DFT results

When Hf_i in amorphous WN (optimized from starting points in the largest free-volume pockets, avg. over sites) is calculated with DFT-r2SCAN (remark: this method missed its lab check; a learned potential made the glass; other atoms move most in some hops; the glass settled further at some sites; some hops don't start from their lowest state; single hops understate the barrier to diffusion), the barrier of the easiest single hop is 1.57 eV and the solution energy at the easiest hop's saddle (against bulk Hf) is -0.62 eV.

We ran PBEsol on r2SCAN geometries on Hf_i in amorphous Ta<sub>36</sub>Si<sub>14</sub>N<sub>50</sub> (optimized from starting points in the largest free-volume pockets, avg. over sites) (remark: the same calculation in r2SCAN missed its lab check; a learned potential made the glass; the glass settled further at some sites; single hops understate the barrier to diffusion) and found that its barrier of the easiest single hop is 2.73 eV and its solution energy at the easiest hop's saddle (against bulk Hf) is 0.45 eV.